Simulation summary

crystal & space group & method & result \\
\hline
Ga2SiSe & I-42d & DFT-r2SCAN & direction-averaged hole mass mh (harmonic mean) 0.205 mₑ; median photon energy of the optical transitions 3.943 eV \\
C8H7SbS2 & P21 & r²SCAN+rVV10 & direction-averaged hole mass mh (harmonic mean) 2.272 mₑ \\